Simulation summary

- the reaction Al(Me-amd)I2* → Al(Me-amd)I* + I* on Al-terminated NiAl(100), Me-amd: N,N'-dimethylacetamidinate: harmonic transition-state theory on RPBE//rev-vdW-DF2 (remark: close to its periodic image, so may depend on the cell's size; no saddle was found on the path) log10 of the reverse rate constant in s⁻¹ at 300 °C, per site at unit coverages 6.7, log10 of the probability of reaction per surface impingement from the gas at 300 °C 0.0